| crystal | symmetry | theory | result |
|---|---|---|---|
| Cs2TlBi | Fm-3m | r2SCAN | electronic dielectric constant 27.16 |
| Rb2TiO3 | Cmcm | r2SCAN | electronic dielectric constant 3.22; lowest optical phonon frequency at Γ 74 cm⁻¹; frequency of the highest optical mode at the Γ point (LO–TO splitting included) 831 cm⁻¹ |
| Tl2Te3 | C2/c | r2SCAN | electronic dielectric constant 17.89 |
| Cs2TeO3 | P321 | r2SCAN | electronic dielectric constant 2.80; lowest optical phonon frequency at Γ 46 cm⁻¹; frequency of the highest optical mode at the Γ point (LO–TO splitting included) 764 cm⁻¹ |
| NaSiBO4 | P63 | r2SCAN | electronic dielectric constant 2.54 |
| thortveitite-type Y2Si2O7 | - | r2SCAN | electronic dielectric constant 3.06; lowest optical phonon frequency at Γ 111 cm⁻¹; frequency of the highest optical mode at the Γ point (LO–TO splitting included) 1147 cm⁻¹ |
| Ba2B3S6Cl | R32 | HSE06 | electronic dielectric constant 3.33; lowest optical phonon frequency at Γ 34 cm⁻¹; frequency of the highest optical mode at the Γ point (LO–TO splitting included) 971 cm⁻¹ |
| BAsO3 | Cc | r2SCAN | electronic dielectric constant 3.14; lowest optical phonon frequency at Γ 77 cm⁻¹; frequency of the highest optical mode at the Γ point (LO–TO splitting included) 1411 cm⁻¹ |
| Nb9O21(PO4) | C2 | r2SCAN | electronic dielectric constant 4.94; wavenumber of the softest optical phonon 70 cm⁻¹; frequency of the highest optical mode at the Γ point (LO–TO splitting included) 1111 cm⁻¹; largest principal refractive index 2.22; maximum principal-axis Born charge Z* for Nb 9.02 e |
| Cu2AuNbSe4 | P-42m | r2SCAN | electronic dielectric constant 7.26; lowest optical phonon frequency at Γ 43 cm⁻¹; frequency of the highest optical mode at the Γ point (LO–TO splitting included) 305 cm⁻¹; Pekar factor 1/ε_∞ − 1/ε_0 0.0071 |
| LiCu2TaTe4 | P-42m | r2SCAN | electronic dielectric constant 6.58; lowest optical phonon frequency at Γ 59 cm⁻¹; frequency of the highest optical mode at the Γ point (LO–TO splitting included) 375 cm⁻¹; Pekar factor 1/ε_∞ − 1/ε_0 0.0124 |
| MgSn(BO3)2 | R-3 | r2SCAN | electronic dielectric constant 3.17 |